Simulation summary

Q: What does rev-vdW-DF2 give for atomic F adsorbed on Ru(0001) precovered with 13.8 O per nm² (1.02 nm² cell)?
A: The net adsorbate charge (Bader partitioning of the electron density) is -0.55 e, the Δφ on adsorption is 0.27 eV and the highest-frequency harmonic mode of the adsorbate is 475 cm^-1.

Task: estimate the r2SCAN+rVV10 result for the reaction Zn-O + H2 → Zn-H + H-O of one molecule with one Zn-O bond in amorphous ZnSnO3 (at one 2 Å bond picked for a low transition state, with the attacked Zn bonded to 4 O, and the leaving O to 1 Zn and 2 Sn at angles of 102° and 117° to the bond) (remark: barely checked against measurements; a learned potential made the glass; other bonds change too; probably about 0.2 eV too low, to judge by coupled cluster on molecules; the search is unsure in glasses with a metal; reducing the cations instead may be far more favourable).
Answer: E(TS) − E(free molecule) − E(empty glass) 0.81 eV and activation barrier ΔE‡ referenced to the molecule's most stable precursor state at the bond 0.26 eV

Q: What does transition-state theory on r2SCAN+rVV10 give for the reaction OH* → O* + H* (decomposition of an adsorbed fragment; the group's H moves to a surface N atom that is three or more bonds from its site, and its O atom bonds to a surface Al atom that is two bonds from its site) at two bonded surface atoms (Al-OH and N-H) on otherwise clean AlN(10-10) (1.23 nm² supercell) (remark: this method missed its lab check on barriers)?
A: The log10 of the barrier-crossing rate constant (k in s⁻¹) at 1100 °C is 7.9, the log10 of the barrier-crossing rate constant (k in s⁻¹) at 1350 °C is 8.6 and the log10 of the barrier-crossing rate constant (k in s⁻¹) at 1600 °C is 9.1.

Q: What does r2SCAN on HSE06 geometries give for Cd on Si's site in 4H-SiC (P63mc) (4H polytype, charge +1, spin 3/2, on the hexagonal site of Si, about C3v symmetry, nucleus: C with 4 Si at 1.88 to 1.89 Å, 2.88 Å from the atom with the most spin, mean of 3 alike, the higher in isotropic coupling's size of 2 such)?
A: The Voronoi spin population of the atom is 0.047 electrons.

Q: What does DD-PBE0 on HSE06 geometries give for gold in an interstitial position in sapphire (Al2O3) (charge 0, spin 1/2, about C1 symmetry, nucleus: O with 3 Al at 1.82 to 1.99 Å and 1 Au at 2.13 Å, 2.13 Å from the atom with the most spin) (remark: this charge is never the stable one)?
A: The Fermi contact hyperfine coupling a_iso of ¹⁷O is -114 MHz, the A_dip(¹⁷O) (A∥ = A_iso + 2A_dip) is -23.3 MHz, the nuclear quadrupole coupling constant of ¹⁷O is 2.70 MHz and the Voronoi spin population of the atom is 0.132 electrons.

Task: estimate the DFT-PBEsol result for interstitial sulfur diffusion in Si2N2O (Cmc21, no. 36) (path: the lowest for long-range travel along one line, charge 0) (remark: a rival form or path lies close; not checked against measurements).
Answer: pressure derivative of the migration barrier, dE_m/dP 11.4 Å^3, ∂Em/∂ε_biax in the (001) plane, tensile strain positive -221 meV/% and change in migration barrier per unit tensile strain, uniaxial stress along [100] -169 meV/%

Task: estimate the r2SCAN+rVV10 result for a substrate-free ZrO2 film 6 cation layers thick, cut parallel to the (-111) plane of the monoclinic P21/c crystal (unpassivated, 1 Sn on Zr sites per 44 Å² surface cell, dopants in the subsurface cation layer) (remark: this method missed its lab check).
Answer: segregation energy from the film's middle (negative if favorable) -0.052 eV per Sn

Task: estimate the transition-state theory on r2SCAN+rVV10 result for the reaction As-Se + HF → As-F + H-Se of one molecule with one As-Se bond in glassy As2Se3 (one site chosen for a low-lying TS, d(As–Se) = 2.41 Å, ∠As–Se–As = 89°, 3 Se on the attacked As, 2 As on the leaving Se) (remark: not checked against measurements; a learned potential made the glass; no tunnelling or back reaction).
Answer: common logarithm of the preexponential factor A in s⁻¹ (T = 25 °C, zero-point contribution included) 14.3, lg k at 400 °C (rate constant k in s⁻¹, reactant molecule already beside the bond) 5.7, log10 per-bond rate (s⁻¹, equilibrated with 1 bar of gas, 400 °C) 2.2, common logarithm of the preexponential factor A in s⁻¹ (T = 400 °C, zero-point contribution included) 13.2, lg k at 900 °C (rate constant k in s⁻¹, reactant molecule already beside the bond) 8.5 and log10 per-bond rate (s⁻¹, equilibrated with 1 bar of gas, 900 °C) 3.9

Task: estimate the HSE06 on r2SCAN+rVV10 geometries result for polar orthorhombic (Pca21) HfO2 with Y on 6.25% of the cation sites and compensating vacancies on 1.56% of the O sites ((001) film at -1% biaxial strain, one quasi-random Hf30Y2O63 cell, uniform polarization reversal through the tetragonal structure).
Answer: calculated bandgap (at the transition state) 5.38 eV

Q: What does r2SCAN + T-matrix give for zinc in an interstitial position in zincblende InAs (net charge +2 e) (remark: not checked against measurements; the defect's scattering is probably a little low; a charged defect's resonance can depend on the cell's size; the host's gap nearly or wholly closes in this functional)?
A: The lowest frequency of resonant phonon scattering, identified from phase shifts, sharp or broad is 2.4 THz.

Q: What does r2SCAN+rVV10 give for NaCl-type Zn0.67Mg0.33O with La on 8.33% of cation sites, compensated by 4.17% cation-site vacancies (zero pressure, one Zn26Mg16La4O48 SQS) (remark: not checked against measurements)?
A: The unit-cell dimension a is 4.344 angstrom.

Task: estimate the ωB97M-V/SMD//B3LYP-D4 with 12 explicit outer waters and a learned potential's vibrations result for the aqueous conversion of [Y(C2H4NO2)(OH)(H2O)5]⁺ (square antiprismatic, singlet, ligand bound by 1 amine N and 1 carboxyl O) to [Y(C2H4NO2)(OH)(H2O)4]⁺ (pentagonal bipyramidal, singlet, ligand bound by 1 amine N and 1 carboxyl O) (balanced by liquid water; ligand, in any protonation state: glycinate) (remark: not checked against measurements; unsure by about 10 kJ/mol).
Answer: standard Gibbs free energy change at 25 °C 12.0 kJ/mol

Task: estimate the HSE06-D3(BJ) on r2SCAN+rVV10 geometries result for a bilayer of GaSe-type GaInS2 (S-Ga-In-S from the bottom) on SnS2 in AbC BccB stacking (stacking order: bottom → top, anions: uppercase, in-plane lattices: strained to match) (remark: not checked against measurements).
Answer: Δφ (electrostatic potential in vacuum, above minus below) -433.8 mV

Q: What does rev-vdW-DF2 give for an ordered monolayer of the amine C4H11N (R-NH2 → RNH2*, R = butyl) on bare rutile SnO2(110) (grafting density 4.66 molecules/nm², 2 per simulation cell) (remark: this kind of calculation missed its lab check; sensitive to the slab's thickness; such changes were mostly too negative; not every molecule is bonded to the surface)?
A: The vacuum level shift ΔE_vac on coating, excluding band bending is -2.16 eV.

Task: estimate the r2SCAN+rVV10 with PBEsol's Born charges and ε∞ result for Ge-doped SrZrO3 perovskite (1 Ge replacing Zr per 8 f.u.) (T = 0 K, single domain, constant-strain conditions, stress-free P-1 geometry, pseudo-cubic c ≥ b ≥ a) (remark: this method missed its lab check).
Answer: mean zero-frequency dielectric permittivity ε(0) 37.9, static dielectric tensor component εaa 38.1, zero-frequency dielectric constant for E ∥ b 38.5 and static dielectric tensor component εcc 37.1

Q: What does LAK on r2SCAN geometries give for an O atom (bonded to 3 In and 1 Ga; 2.68 Å from the defect) at an O vacancy holding two H (charge +2; as one H on metal and a hydroxyl; the missing O was bonded to 3 In and 1 Ga; nearest metals In at 2.1 Å, In at 2.2 Å, Ga at 2.4 Å, In at 2.4 Å and Ga at 3.7 Å) in In-Ga-Zn oxide (amorphous, 3:2:1 metal atomic ratio) (remark: such values missed their lab check; a learned potential made the glass)?
A: The ¹⁷O NMR quadrupolar coupling parameter C_Q is 2.45 MHz.

Task: estimate the r2SCAN+rVV10 result for an N atom (bonded to H and 2 C, and to Ir of the surface; donating an H bond to O) of intact adsorbed HNEt2 on Ir(111) slab with a p(2×2) array of O adatoms in threefold fcc positions (¼ monolayer) (θ = 0.98 nm⁻²).
Answer: bond length d(N-H) 1.02 angstrom, bond length d(N-C) 1.49 angstrom, N–Ir bond length to the surface 2.23 angstrom, H···A contact length of the donated hydrogen bond (A = O) 2.01 angstrom and height along the surface normal, measured from the adsorbate-free slab's topmost heavy atom 1.1 angstrom

Q: What does DD-PBE0 on HSE06 geometries give for Be on C's site next to Sn on C's site in C (Fd-3m) (charge +1, spin 1/2, about Cs symmetry, nucleus: C with 4 C at 1.52 to 1.56 Å, 1.52 Å from the atom with the most spin, mean of 2 alike)?
A: The carbon-13 contact hyperfine coupling is -6.33 MHz, the b(¹³C) (where A∥ = a + 2b) is 2.70 MHz and the Voronoi spin population of the atom is 0.014 electrons.

Q: What does ωB97M-V/SMD//B3LYP-D4 give for the third intermediate in the aqueous cleavage of the Si-O bond of SiF3-OGa(OH)2(H2O) (a cluster model of a silicate of Ga) by F⁻ (3 further explicit waters, etchant at 1 mol/L, associative path; at this point: adduct)?
A: The Wiberg bond index of the Si–O bond to the leaving group is 0.46, the q_IAO(central Si) is 1.99 e and the IAO charge on the leaving O is -0.83 e.

Q: What does DFT-r2SCAN give for P on In's site next to Sn on In's site in zinc-blende InP (F-43m) (charge +1, Cs symmetry, local vibrational mode: the highest of 11)?
A: The mode frequency (harmonic) is 399 cm^-1 and the harmonic vibrational frequency (64-site supercell, single k-point) is 402 cm^-1.

Task: estimate the HSE06 on r2SCAN geometries result for the 48 Ga atoms in amorphous Ga-Zn oxide (Ga:Zn = 2:1) (defect-free, quenched sample 5) (remark: such values missed their lab check; a learned potential made the glass).
Answer: mean absolute ⁷¹Ga NQCC (C_Q) over all Ga nuclei 16.7 MHz, mean gallium-71 quadrupolar coupling magnitude C_Q for the 33 atoms with 4 oxygen nearest neighbours 16.4 MHz and mean gallium-71 quadrupolar coupling magnitude C_Q for the 15 atoms with 5 oxygen nearest neighbours 17.3 MHz

Task: estimate the DFT-HSE06 result for near-interface N vacancy in Si2N2O/Si(001) (d = 2.4 Å from interface 1 into a-Si2N2O, local coordination 3 × Si) (remark: one site in one model; one charge is only metastable; the defect moves or rebonds away from this site; this method missed its lab check).
Answer: trap energy ET − EV for the +1/0 transition, referenced to the Si valence band 1.67 eV, (+1/0) charge transition level below the CBM of Si -0.54 eV, (+1/0) charge transition level above the a-Si2N2O VBM 3.26 eV, conduction band minimum of amorphous Si2N2O minus the (+1/0) charge transition level 1.75 eV, trap energy ET − EV for the +1/-1 transition, referenced to the Si valence band 1.24 eV and (+1/-1) charge transition level below the CBM of Si -0.11 eV

Task: estimate the DFT-r2SCAN result for an O atom (bonded to 1 In and 3 Zn; 2.98 Å from the defect) at an O vacancy holding one H (charge +1; as H on metal; the missing O was bonded to 1 In and 3 Zn; nearest metals Zn at 1.9 Å, Zn at 1.9 Å, In at 2.4 Å, Zn at 2.8 Å and In at 3.0 Å) in amorphous In-Zn oxide (In:Zn = 1:2) (remark: such values missed their lab check; a learned potential made the glass; includes a lasting rearrangement of the glass).
Answer: ¹⁷O NMR quadrupolar coupling parameter C_Q -2.05 MHz and electric field gradient asymmetry parameter 0.67

Q: What does rev-vdW-DF2 give for the splitting of surface-bound N2H4 into 2 surface-bound NH2 fragments on the (110) face of molybdenum already carrying 4.5 N(CH3)2 per square nanometer (surface cell area 1.12 nm²) (remark: not checked against measurements; the layer rearranges into a higher form than its reference, and a lower one may exist)?
A: The reaction energy for separately adsorbed reactants and products is -2.89 eV.